When CdPbS2 (P-4m2) (lattice parameters set to CdHgS2 values) is calculated with PBE0, the theoretical band gap is 1.8 eV.